Computed values

Formula & System & Method & Remark & Shortest pseudocubic lattice parameter [Å] & Intermediate edge length of the pseudocubic cell [Å] & Longest pseudocubic lattice parameter [Å] \\
\hline
polar o-Hf$_{0.5}$Zr$_{0.5}$O$_2$ with 3.12% of the cations replaced by Ca and 1.56% of the O sites left vacant as compensation & clamped to the polar phase's (111) plane at +1% biaxial strain, in its own lowest orientation, one quasi-random Zr16Hf15CaO63 cell & DFT (PBEsol) & not checked against measurements & 5.063 & 5.091 & 5.265 \\